Calculated properties

Task: estimate the DFT (PBEsol) result for Sr_i⁰ in SrCaGa4O8 (strontium calcium gallium oxide) (No. 44) (28-atom cell, from the pure elements).
Answer: formation enthalpy -0.76 eV

Q: What does AM05 give for v_Ca⁰ in Ca2Nb3O8 (calcium niobium oxide) (No. 12) (26-atom cell, from the pure elements) (remark: doubtful: it includes the strain energy of another functional's geometry)?
A: The formation enthalpy is 3.68 eV.

Task: estimate the MACE-MPA-0 (machine-learned potential) result for CdPb2Se2Te (No. 71).
Answer: compression modulus 43 GPa

Task: estimate the DFT (PBEsol) result for the Hf-Mo-Pd compound Hf2MoPd (No. 123) (remark: without LO-TO splitting).
Answer: ω_max(Γ) 204 cm-1

Task: estimate the vdW-DF-cx result for P_Se (site 5 of 8) in TaSn2PtSe8 (tantalum tin platinum selenide) (No. 156) (1 in 32) (remark: doubtful: it includes the strain energy of another functional's geometry).
Answer: substitution energy 0.68 eV

Q: What does DFT (PBEsol) give for Mn_Ag in Ba2RhAgN (barium rhodium silver nitride) (No. 123) (1 in 6)?
A: The mean density of states in a window of roughly ±0.4 eV centred on EF is 0.499 states/eV per atom, the spin polarisation near the Fermi level is -20.07 %, the net spin magnetic moment per cell is 4.32 μB and the maximum site-projected spin moment is 4.351 μB.

Task: estimate the MACE-MPA-0 (machine-learned potential) result for the Fe-Co-Ni-Au compound Fe2Co2Ni5Au3 (No. 8).
Answer: compression modulus 167 GPa

Task: estimate the r²SCAN+SOC result for a (100)-oriented surface of Ta-W-Mo compound TaW4Mo4 (No. 139) (4.7 Å film) (remark: doubtful: it includes the strain energy of another functional's geometry).
Answer: surface energy σ 4.04 J/m^2

Q: What does DFT (r2SCAN) give for a (110)-oriented surface of Nb-V-Mo compound NbV2Mo (No. 123) (4.3 Å film)?
A: The surface energy σ is 2.59 J/m^2.

Task: estimate the DFT (LDA) result for a neutral Mg vacancy in Mg2CdHgTe4 (Amm2) (32-atom cell, from the pure elements) (remark: doubtful: it includes the strain energy of another functional's geometry).
Answer: formation enthalpy 3.86 eV

Q: What does DFT (PBEsol) give for v_Sr⁰ in Sr-Mg-Rh compound SrMg2Rh2 (No. 127) (30-atom cell)?
A: The mean density of states in a window of roughly ±0.4 eV centred on EF is 0.728 states/eV per atom.

Q: What does mBEEF give for HfNb2WN2 (hafnium niobium tungsten nitride) (No. 99)?
A: The mean density of states in a window of roughly ±0.4 eV centred on EF is 0.661 states/eV per atom.

Task: estimate the hybrid DFT (HSE06) result for La_i⁰ in Ba2La2O12W2Zn (No. 148) (38-atom cell, from the pure elements) (remark: doubtful: it includes the strain energy of another functional's geometry).
Answer: formation enthalpy 2.39 eV

Task: estimate the DFT (LDA) result for a (010)-oriented surface of Ni-Ag-Sn-Bi compound Ni3AgSn2Bi (No. 8) (10.4 Å film) (remark: doubtful: it includes the strain energy of another functional's geometry).
Answer: surface energy σ 1.17 J/m^2

Task: estimate the DFT (PBEsol) result for a neutral Ga interstitial in Mg2GaGe (P21/m) (32-atom cell).
Answer: mean density of states in a window of roughly ±0.4 eV centred on EF 0.306 states/eV per atom

Q: What does DFT (PBEsol) give for B_i⁰ in NNb3Si (No. 63) (30-atom cell, from the pure elements)?
A: The formation enthalpy is 2.04 eV.

Task: estimate the SG4 result for a (11-20) film of InAu2SbBi2 (about 9 Å thick (on the ordered crystal's own axes), with Al for the outermost In).
Answer: WF 4.02 eV

Q: What does DFT (PBEsol) give for S substituting for N in Nb2WCN2 (P-6m2) (1 in 8)?
A: The mean density of states in a window of roughly ±0.4 eV centred on EF is 0.270 states/eV per atom.

Q: What does DFT (r2SCAN) give for a (100)-oriented surface of Ti-Al compound Ti3Al (No. 139) (3.9 Å film)?
A: The mean density of states in a window of roughly ±0.2 eV centred on EF is 1.331 states/eV per atom.

Q: What does DFT (r2SCAN) give for the Y-Cu-Zn compound Y3CuZn2 (No. 123)?
A: The lattice parameter a is 3.518 Å, the cell length c is 10.67 Å, the volumetric mass density is 5.797 g/cm3, the mean nearest-neighbor separation is 3.041 Å and the min. internuclear distance is 3.021 Å.

Task: estimate the DFT (PBEsol) result for MnZn3Te4 (manganese zinc telluride) (No. 111).
Answer: maximum site-projected spin moment 4.200 μB

Task: estimate the rev-vdW-DF2 result for a two-dimensional crystal of Sb4Se3Te3 (No. 8) (2 layers) (remark: doubtful).
Answer: IP 5.28 eV

Task: estimate the DFT (PBEsol) result for v_Al⁰ in BiRu2AlO6 (bismuth ruthenium aluminum oxide) (No. 146) (40-atom cell).
Answer: mean density of states in a window of roughly ±0.4 eV centred on EF 0.611 states/eV per atom, spin polarisation near the Fermi level -15.51 %, net spin magnetic moment per cell 4.447 μB and maximum site-projected spin moment 0.682 μB

Task: estimate the rev-vdW-DF2 result for v_Si⁰ in As2Nb5Si (No. 15) (32-atom cell, from the pure elements) (remark: doubtful: it includes the strain energy of another functional's geometry).
Answer: formation enthalpy 2.75 eV